At the LAK on r²SCAN geometries level, an O atom (bonded to 2 In and 1 Ga at 1.82 to 2.19 Å) in a-InGaZnO (In:Ga:Zn = 3:2:1) (quenched structure 8, no defects) (remark: such values missed their lab check; a learned potential made the glass) shows a quadrupole coupling C_Q of ¹⁷O of 5.39 MHz. At the HSE06 on r²SCAN geometries level, an O atom (bonded to 3 Ga and 1 Zn; 3.29 Å from the defect) at interstitial H (charge +1; as a hydroxyl; nearest metals Zn at 2.5 Å, Ga at 2.6 Å, In at 2.6 Å, Ga at 2.8 Å and Ga at 2.8 Å) in amorphous In-Ga-Zn oxide (In:Ga:Zn = 1:4:1) (remark: such values missed their lab check; a learned potential made the glass; includes a lasting rearrangement of the glass) shows a quadrupole coupling C_Q of ¹⁷O of 3.82 MHz. According to r²SCAN with semicore states, an O atom (bonded to 2 In and 2 Ga at 1.88 to 2.61 Å) in In-Ga-O in the amorphous phase (In:Ga at. ratio 1:2) (quenched structure 7, no defects) (remark: such values missed their lab check; a learned potential made the glass) has a quadrupole coupling C_Q of ¹⁷O of 3.93 MHz. According to LAK on r²SCAN geometries, an O atom (bonded to 3 Ga; 2.89 Å from the defect) (the lower in coupling of 2 such) at interstitial H (charge -1; as a hydroxyl; nearest metals Ga at 2.5 Å, Ga at 2.6 Å, Ga at 2.9 Å, Ga at 3.2 Å and Ga at 3.2 Å) in am-Ga<sub>2</sub>O<sub>3</sub> (remark: such values missed their lab check; a learned potential made the glass; it may ionize in a larger cell; metals trap two of the electrons) has a quadrupole coupling C_Q of ¹⁷O of 4.98 MHz. At the LAK on r²SCAN geometries level, an O atom (bonded to 3 Ga at 1.87 to 1.92 Å) in In-Ga-O in the amorphous phase (In:Ga at. ratio 1:5) (quenched structure 6, no defects) (remark: such values missed their lab check; a learned potential made the glass) shows a quadrupole coupling C_Q of ¹⁷O of 4.60 MHz. At the LAK on r²SCAN geometries level, an O atom (neighbours Ga at 1.83 Å (which has 4 O), In at 2.14 Å (7 O), In at 2.33 Å (5 O); H at 2.24 Å; 2.24 Å from the defect) at an O vacancy holding one H (charge -1; as H on metal; the missing O was bonded to 2 In and 1 Ga; nearest metals Ga at 1.6 Å, In at 1.9 Å, In at 2.4 Å, In at 3.1 Å and Ga at 3.1 Å) in amorphous In-Ga oxide (In:Ga = 2:1) (remark: such values missed their lab check; a learned potential made the glass; metals trap two of the electrons, and in HSE06 such forms are almost never as stable as charge +1) shows a quadrupole coupling C_Q of ¹⁷O of 2.98 MHz and a field-gradient asymmetry η of 0.89. According to DFT (r2SCAN), an O atom (bonded to 4 In; to 3 In without the defect; 3.93 Å from the defect) at an O vacancy (charge +2; the missing O was bonded to 2 In and 2 Zn; nearest metals Zn at 2.1 Å, In at 2.2 Å, In at 2.3 Å, Zn at 2.5 Å and Ga at 2.7 Å) in amorphous InGaZnO<sub>4</sub> cooled from the melt at 3 K/ps (remark: such values missed their lab check; a learned potential made the glass; includes a lasting rearrangement of the glass) has a quadrupole coupling C_Q of ¹⁷O of 2.85 MHz and a field-gradient asymmetry η of 0.54. According to LAK on r²SCAN geometries, an O atom (bonded to 1 In and 3 Zn; 3.16 Å from the defect) at an O vacancy (charge +2; the missing O was bonded to 1 In and 3 Zn; nearest metals Zn at 2.5 Å, In at 2.8 Å, Zn at 2.9 Å, Zn at 3.0 Å and Zn at 3.1 Å) in In-Zn-O in the amorphous phase (In:Zn at. ratio 1:2) (remark: such values missed their lab check; a learned potential made the glass) has a quadrupole coupling C_Q of ¹⁷O of 1.88 MHz.